| Formula | Space group | Case | Functional | Remark | Result |
|---|---|---|---|---|---|
| monoclinic H1 K1 O8 P2 Zr1 | P2/c | small hole polaron | r2SCAN | - | trapping energy 1.21 eV; level above valence band 2.81 eV; distortion energy 1.60 eV; hopping barrier 0.50 eV |
| monoclinic ordered Hg0.5Cd0.5O | C2/m | small hole polaron | r2SCAN | The perfect crystal gains by a distortion that a defect or a carrier set off in another calculation, so it is probably unstable at 0 K, and these numbers are for the undistorted form; no self-trapped carrier was found | trapping energy 0.00 eV |
| CuAu-ordered CuInS2 | P-4m2 | self-trapped hole | r2SCAN | no self-trapped carrier was found | trapping energy 0.00 eV |
| tetragonal ordered Cd0.5Zn0.5S | P-4m2 | small electron polaron | r2SCAN | no self-trapped carrier was found | trapping energy 0.00 eV |
| trigonal BaGe4O9 (barium tetragermanate) | P321 | small hole polaron | r2SCAN | - | trapping energy 0.97 eV; level above valence band 2.42 eV; distortion energy 1.45 eV |
| monoclinic Sb1 Sc1 Se3 | P2_1/m | small hole polaron | r2SCAN+rVV10 | no self-trapped carrier was found | trapping energy 0.00 eV |
| 4H-silicon carbide | P6_3mc | small hole polaron | r2SCAN | no self-trapped carrier was found | trapping energy 0.00 eV |
| tetragonal As4 Be1 Mg1 Sn2 | I-4 | small hole polaron | r2SCAN+rVV10 | no self-trapped carrier was found | trapping energy 0.00 eV |
| tetragonal ordered In0.5Ga0.5As | I-42d | small hole polaron | r2SCAN+rVV10 | no self-trapped carrier was found | trapping energy 0.00 eV |
| orthorhombic ordered Mg0.25Cd0.75O | Pmmm | small hole polaron | r2SCAN | no self-trapped carrier was found | trapping energy 0.00 eV |
| tetragonal Ag1 As1 In2 S2 | I-4m2 | small hole polaron | r2SCAN+rVV10 | no self-trapped carrier was found | trapping energy 0.00 eV |
| monoclinic Ga2 In1 Sb3 | Cc | small hole polaron | r2SCAN+rVV10 | no self-trapped carrier was found | trapping energy 0.00 eV |